First-principles data

4H-carborundum, complex of a native C interstitial and a S dopant on a C site, at the h site of C, total magnetic moment 1 μ_B for q = +1 and 0 μ_B for q = 0, metastable configuration for q = +1 by HISS (remark: it has rearranged away from the named sites; other motions may carry the capture; one vibration describes it poorly; such barriers missed their lab check, and real ones can be far lower) => Marcus activation energy for electron capture by the defect in charge state +1 0.63 eV
gallium(III) nitride, interstitial Ta atom, overall spin moment 0 μB when the defect charge is +3, 1 μB when it is +2 by HISS (remark: the same atoms are lower as another defect; other motions may carry the capture; such barriers missed their lab check, and real ones can be far lower) => Marcus activation energy for hole capture by the defect in charge state +2 1.18 eV
diamond cubic Si (Fd-3m), Au on Si's site next to Se on Si's site, net spin 2 μB at charge +1 and 1 μB at charge 0 by DD-r2SCAN (remark: the spin is unsure; such barriers missed their lab check, and real ones can be far lower) => Marcus activation energy for electron capture by the defect in charge state +1 0.37 eV, Marcus activation energy for hole capture by the defect in charge state 0 0.20 eV
zinc(II) oxide, complex of the O vacancy and an In dopant on a Zn site, total spin moment of 0 μB in the +3 charge state and 1 μB in the +2 charge state, with a metastable structure in the +3 charge state by DD-r2SCAN (remark: one charge is never the lowest (negative U); the pair isn't bound at some charges; one vibration describes it poorly; such barriers missed their lab check, and real ones can be far lower) => Marcus activation energy for electron capture by the defect in charge state +3 0.28 eV, classical h⁺ capture barrier (CCD curve crossing, q_initial = +2) 0.01 eV, Marcus activation energy for hole capture by the defect in charge state +2 0.03 eV
hexagonal lanthanum(III) oxide (P3̄m1), Ni dopant on a La site, total spin moment of 2 μB in the -1 charge state and 1 μB in the -2 charge state, with a metastable structure in the -2 charge state by r2SCAN (remark: it has rearranged away from the named sites; one vibration describes it poorly; the carrier changes its orbital on the way; such barriers missed their lab check, and real ones can be far lower) => Marcus activation energy for electron capture by the defect in charge state -1 0.00 eV
wurtzite AlN (P63mc), K on Al's site, net spin 0 μB at charge 0 and 1 μB at charge -1 by HISS (remark: the spin is unsure; may be a broken-symmetry spin state; such barriers missed their lab check, and real ones can be far lower) => Marcus activation energy for hole capture by the defect in charge state -1 0.37 eV
m-hafnium dioxide, oxygen–hafnium divacancy, oxygen site having 3 hafnium neighbours, mean distance 2.08 Å, excess of spin-up over spin-down worth 0 μB at charge 0 and 1 μB at charge -1, charge 0 relaxed to a metastable form by HSE06 (remark: one charge is never the lowest (negative U); the carrier changes its orbital on the way; one vibration describes it poorly; the host also self-traps holes; from an extrapolated curve; such barriers missed their lab check, and real ones can be far lower) => Marcus activation energy for hole capture by the defect in charge state -1 0.18 eV
h-boron nitride (P6₃/mmc), Si dopant on a B site, overall spin moment 0 μB when the defect charge is +1, 1 μB when it is 0 by DD-r2SCAN (remark: other motions may carry the capture; one vibration describes it poorly; the carrier changes its orbital on the way; from an extrapolated curve; such barriers missed their lab check, and real ones can be far lower) => Marcus activation energy for hole capture by the defect in charge state 0 0.35 eV
sapphire (aluminium oxide), complex of the O vacancy and a C dopant on an Al site, overall spin moment 1 μB when the defect charge is 0, 2 μB when it is -1 by HISS (remark: it has rearranged away from the named sites; one charge is never the lowest (negative U); the same atoms are lower as another defect; other motions may carry the capture; the carrier changes its orbital on the way; one vibration describes it poorly; such barriers missed their lab check, and real ones can be far lower) => Marcus activation energy for hole capture by the defect in charge state -1 0.26 eV
cubic yttrium(III) oxide, Si dopant on an Y site, Y site, CN = 6 (O), d_avg = 2.28 Å, M = 0 μB (q = +1), 1 μB (q = 0) by DD-r2SCAN (remark: one charge is never the lowest (negative U); the carrier changes its orbital on the way; such barriers missed their lab check, and real ones can be far lower) => Marcus activation energy for electron capture by the defect in charge state +1 0.00 eV
zinc-blende GaAs (F-43m), Os on Ga's site, net spin 0 μB at charge +1 and 1 μB at charge 0 by r2SCAN (remark: such barriers missed their lab check, and real ones can be far lower) => Marcus activation energy for electron capture by the defect in charge state +1 0.09 eV, classical h⁺ capture barrier (CCD curve crossing, q_initial = 0) 0.47 eV, Marcus activation energy for hole capture by the defect in charge state 0 0.41 eV
β-trisilicon tetranitride, complex of a P dopant on a Si site and a P dopant on a Si site, overall spin moment 0 μB when the defect charge is +2, 1 μB when it is +1 by HSE06 (remark: one charge is never the lowest (negative U); the pair isn't bound at some charges; other motions may carry the capture; such barriers missed their lab check, and real ones can be far lower) => Marcus activation energy for electron capture by the defect in charge state +2 0.07 eV